First-principles data

Calculations on the complexation equilibrium [Pb(H$_{2}$O)$_{6}$]²⁺ + C$_{2}$H$_{6}$O$_{7}$P$_{2}$²⁻ ⇌ [Pb(C$_{2}$H$_{6}$O$_{7}$P$_{2}$)(H$_{2}$O)$_{3}$] + 3 H$_{2}$O in water (ligand, in any protonation state: 1-hydroxyethane-1,1-diphosphonate) with ωB97M-V/C-PCM//B3LYP-D4 with no outer waters (remark: the same calculation in ωB97M-V/SMD missed its lab check) yield a log10 of the complex formation constant at 25 °C of 23.2.
With r2SCAN-D4/SMD//B3LYP-D4 with 12 explicit outer waters, we obtain for [Au(NH$_{3}$)$_{2}$(H$_{2}$O)$_{2}$]³⁺(aq) + NH$_{3}$(aq) ⇌ [Au(NH$_{3}$)$_{3}$(H$_{2}$O)]³⁺(aq) + H$_{2}$O (remark: the same calculation in ωB97M-V/SMD missed its lab check; the method's mean absolute error on like measurements is 1.9 log units; a structure keeps a stray imaginary mode) a log10 of the complex formation constant at 25 °C of 11.5.
Calculations on [Ir(NH$_{3}$)$_{3}$(H$_{2}$O)$_{3}$]³⁺(aq) + NH$_{3}$(aq) ⇌ [Ir(NH$_{3}$)$_{4}$(H$_{2}$O)$_{2}$]³⁺(aq) + H$_{2}$O with ωB97M-V/C-PCM//B3LYP-D4 with no outer waters (remark: the same calculation in ωB97M-V/SMD missed its lab check) yield a log10 of the complex formation constant at 25 °C of 12.4.
Calculations on [Ga(H$_{2}$O)$_{6}$]³⁺(aq) + C$_{5}$H$_{5}$N(aq) ⇌ [Ga(C$_{5}$H$_{5}$N)(H$_{2}$O)$_{5}$]³⁺(aq) + H$_{2}$O (ligand, in any protonation state: pyridine) with ωB97M-V/SMD//B3LYP-D4 with no outer waters (remark: this method missed its lab check; the method's mean absolute error on like measurements is 8.1 log units) yield a log10 of the complex formation constant at 25 °C of 3.6 and a standard Gibbs energy of reaction (Δ$_{r}$G°) at 25 °C of -20.7 kJ mol⁻¹.
Calculations on the solution equilibrium [Co(H$_{2}$O)$_{6}$]^3+ + C$_{2}$H$_{8}$N$_{2}$ <=> [Co(C$_{2}$H$_{8}$N$_{2}$)(H$_{2}$O)$_{4}$]^3+ + 2 H$_{2}$O with water as the solvent (ligand, in any protonation state: ethylenediamine) with ωB97M-V/SMD//B3LYP-D4 with no outer waters (remark: this method missed its lab check; the method's mean absolute error on like measurements is 8.1 log units) yield a log10 of the complex formation constant at 25 °C of 28.6 and a standard Gibbs energy of reaction (Δ$_{r}$G°) at 25 °C of -163.3 kJ mol⁻¹.
With LC-ωPBE-D3(BJ)/SMD//B3LYP-D4 with no outer waters, we obtain for the aqueous equilibrium [Co(H2O)6]²⁺ + C3H5O3⁻ ⇌ [Co(C3H5O3)(H2O)5]⁺ + H2O (ligand, in any protonation state: L-lactate) (remark: the same calculation in ωB97M-V/SMD missed its lab check; the method's mean absolute error on like measurements is 8.8 log units) a log10 of the complex formation constant at 25 °C of 5.5.
Calculations on [Cu(H$_{2}$O)$_{6}$]²⁺(aq) + I⁻(aq) ⇌ [CuI(H$_{2}$O)$_{4}$]⁺(aq) + 2 H$_{2}$O with ωB97M-V/SMD//B3LYP-D4 with no outer waters (remark: this method missed its lab check; the method's mean absolute error on like measurements is 8.1 log units) yield a log10 of the complex formation constant at 25 °C of 6.4 and a standard Gibbs energy of reaction (Δ$_{r}$G°) at 25 °C of -36.4 kJ mol⁻¹.
Calculations on [ZnCl(H$_{2}$O)$_{5}$]⁺(aq) + Cl⁻(aq) ⇌ [ZnCl$_{2}$(H$_{2}$O)$_{2}$](aq) + 3 H$_{2}$O with ωB97M-V/SMD//B3LYP-D4 with no outer waters (remark: this method missed its lab check; the method's mean absolute error on like measurements is 8.1 log units) yield a log10 of the complex formation constant at 25 °C of 10.2 and a standard Gibbs energy of reaction (Δ$_{r}$G°) at 25 °C of -58.5 kJ mol⁻¹.
With ωB97M-V/SMD//B3LYP-D4 with no outer waters, we obtain for the binding of the H$_{3}$SiO$_{4}$⁻ anion to [Al(H$_{3}$SiO$_{4}$)(H$_{2}$O)$_{5}$]²⁺ yielding [Al(H$_{3}$SiO$_{4}$)$_{2}$(H$_{2}$O)$_{4}$]⁺ + H$_{2}$O in water (ligand, in any protonation state: silicate) (remark: this method missed its lab check; the method's mean absolute error on like measurements is 8.1 log units) a log10 of the complex formation constant at 25 °C of 16.9 and a standard Gibbs energy of reaction (Δ$_{r}$G°) at 25 °C of -96.3 kJ mol⁻¹.
With LC-ωPBE-D3(BJ)/SMD//B3LYP-D4 with no outer waters, we obtain for the aqueous-phase equilibrium with reactants [Cu(H$_{2}$O)$_{4}$]⁺ + N$_{2}$H$_{4}$ and products [Cu(N$_{2}$H$_{4}$)(H$_{2}$O)$_{2}$]⁺ + 2 H$_{2}$O (ligand, in any protonation state: hydrazine) (remark: the same calculation in ωB97M-V/SMD missed its lab check; the method's mean absolute error on like measurements is 8.8 log units) a log10 of the complex formation constant at 25 °C of 8.2.
Calculations on the reaction [Ga(HO$_{2}$)$_{2}$(H$_{2}$O)$_{4}$]⁺ + HO$_{2}$⁻ ⇌ [Ga(HO$_{2}$)$_{3}$(H$_{2}$O)$_{2}$] + 2 H$_{2}$O in aqueous solution (ligand, in any protonation state: peroxide) with DLPNO-CCSD(T)/CBS//B3LYP-D4 plus ωB97M-V/SMD solvation with no outer waters (remark: the same calculation in ωB97M-V/SMD missed its lab check; the method's mean absolute error on like measurements is 9.5 log units) yield a log10 of the complex formation constant at 25 °C of 18.8.
Calculations on the aqueous equilibrium [Cu(H2O)6]²⁺ + CH4N2S ⇌ [Cu(CH4N2S)(H2O)5]²⁺ + H2O (ligand, in any protonation state: thiourea) with r2SCAN-D4/SMD//B3LYP-D4 with 12 explicit outer waters (remark: the same calculation in ωB97M-V/SMD missed its lab check; the method's mean absolute error on like measurements is 1.9 log units; a structure keeps a stray imaginary mode) yield a log10 of the complex formation constant at 25 °C of 4.6.
With PBE0-D3(BJ)/SMD//B3LYP-D4 with no outer waters, we obtain for the aqueous equilibrium [Co(H2O)6]²⁺ + C5H5N ⇌ [Co(C5H5N)(H2O)5]²⁺ + H2O (ligand, in any protonation state: pyridine) (remark: the same calculation in ωB97M-V/SMD missed its lab check; the method's mean absolute error on like measurements is 8.8 log units) a log10 of the complex formation constant at 25 °C of 2.4.
Calculations on [Cu(H$_{2}$O)$_{4}$]⁺(aq) + C$_{3}$H$_{4}$N$_{2}$(aq) ⇌ [Cu(C$_{3}$H$_{4}$N$_{2}$)(H$_{2}$O)$_{3}$]⁺(aq) + H$_{2}$O (ligand, in any protonation state: pyrazole) with ωB97M-V/SMD//B3LYP-D4 with 12 explicit outer waters (remark: this method missed its lab check; the method's mean absolute error on like measurements is 1.8 log units) yield a log10 of the complex formation constant at 25 °C of 6.8 and a standard Gibbs energy of reaction (Δ$_{r}$G°) at 25 °C of -38.7 kJ mol⁻¹.
Calculations on the aqueous equilibrium [TiCl(H2O)5]³⁺ + Cl⁻ ⇌ [TiCl2(H2O)4]²⁺ + H2O with ωB97M-V/SMD//B3LYP-D4 with 12 explicit outer waters (remark: this method missed its lab check; the method's mean absolute error on like measurements is 1.8 log units) yield a log10 of the complex formation constant at 25 °C of -4.9 and a standard Gibbs energy of reaction (Δ$_{r}$G°) at 25 °C of 27.9 kJ mol⁻¹.
Calculations on the reaction [Sn(H$_{2}$O)$_{5}$]²⁺ + C$_{5}$H$_{7}$O$_{2}$⁻ ⇌ [Sn(C$_{5}$H$_{7}$O$_{2}$)(H$_{2}$O)$_{2}$]⁺ + 3 H$_{2}$O in aqueous solution (ligand, in any protonation state: acetylacetonate) with r2SCAN-D4/SMD//B3LYP-D4 with 12 explicit outer waters (remark: the same calculation in ωB97M-V/SMD missed its lab check; the method's mean absolute error on like measurements is 1.9 log units) yield a log10 of the complex formation constant at 25 °C of 5.0.